When Sb on Si's site next to interstitial C in diamond cubic Si (Fd-3m) (charge -1, Cs symmetry) is calculated with PBEsol at r2SCAN's lattice, the ⟨d(C–Si)⟩ (defect C, 3 neighbors, 64-site cell, 1 k-point) is 1.790 Å.